We ran r²SCAN on a P dopant on an As site (P_{As}) in Hf6MnAs2 (P-62m) (on 1 of 6 sublattice sites) and found that its a-axis lattice constant is 7.349 Å, its c-axis lattice parameter is 3.635 Å, its avg. dopant–NN distance (9 neighbors) is 2.816 Å and its relative variation of the volume per atom is -0.722 %.
We ran r²SCAN on Cu4In3AlO8 (P-3m1) and found that its a-axis lattice constant is 3.191 Å and its c-axis lattice parameter is 23.21 Å.
We ran r²SCAN on a Ga dopant on an Al site (Ga_{Al}) in ordered Hf0.5Ti0.5Al2 (F-43m) (on 1 of 32 sublattice sites) and found that its a-axis lattice constant is 7.338 Å, its avg. dopant–NN distance (6 neighbors) is 2.590 Å and its relative variation of the volume per atom is -0.168 %.
We ran GGA-PBEsol on a Sb dopant on an Al site (Sb_{Al}) in NiAl2O4 (I41/amd) (on 1 of 8 sublattice sites) and found that its a-axis lattice constant is 5.808 Å, its c-axis lattice parameter is 8.138 Å, its avg. dopant–NN distance (6 neighbors) is 2.015 Å and its relative variation of the volume per atom is 4.411 %.
When a Cd dopant on an Al site (Cd_{Al}) (12-fold site) in ZrCu4Al8 (C2/m) (on 1 of 16 sublattice sites) is calculated with r²SCAN, the a-axis lattice constant is 10.00 Å, the lattice parameter b is 8.704 Å, the c-axis lattice parameter is 5.089 Å, the avg. dopant–NN distance (12 neighbors) is 2.793 Å and the relative variation of the volume per atom is 1.527 %.
We ran r²SCAN on SnSi2Ge3 (P-4m2) and found that its a-axis lattice constant is 4.048 Å and its c-axis lattice parameter is 17.28 Å.
We ran r²SCAN on a Bi dopant on a Ge site (Bi_{Ge}) in C38-type MnAlGe (on 1 of 8 sublattice sites) and found that its a-axis lattice constant is 3.932 Å, its c-axis lattice parameter is 6.037 Å, its avg. dopant–NN distance (9 neighbors) is 2.816 Å and its relative variation of the volume per atom is 4.881 %.
When Tl2TiCl2Br4 (C2/m) is calculated with HSE, the a-axis lattice constant is 12.46 Å, the lattice parameter b is 7.456 Å, the c-axis lattice parameter is 7.570 Å, the volumetric mass density is 5.028 g/cm³, the nearest-neighbor distance averaged over all atoms is 2.638 Å and the lattice parameter β (conventional cell) is 127.3 °.
When YScTe3 (P21/m) is calculated with HSE, the a-axis lattice constant is 7.297 Å, the lattice parameter b is 4.248 Å, the c-axis lattice parameter is 10.92 Å, the volumetric mass density is 5.181 g/cm³, the nearest-neighbor distance averaged over all atoms is 2.934 Å and the lattice parameter β (conventional cell) is 101.8 °.
We ran GGA-PBEsol on a (001)-oriented film of LaRuSn (thickness t ≈ 10 Å (ordered-cell indices)) and found that its a-axis lattice constant is 4.803 Å, its lattice parameter b is 11.68 Å, its nearest-neighbor distance averaged over all atoms is 2.510 Å and its distance between the outermost atomic planes is 8.142 Å.
We ran HSE on NaMg2InSe4 (I-42m) and found that its a-axis lattice constant is 6.241 Å and its c-axis lattice parameter is 11.67 Å.
When a Ta dopant on a Bi site (Ta_{Bi}) (next to 3 Bi) in sulphotsumoite (Bi3Te2S) (on 1 of 18 sublattice sites) is calculated with rVV10, the a-axis lattice constant is 4.363 Å, the c-axis lattice parameter is 23.76 Å, the avg. dopant–NN distance (3 neighbors) is 2.894 Å and the relative variation of the volume per atom is -2.077 %.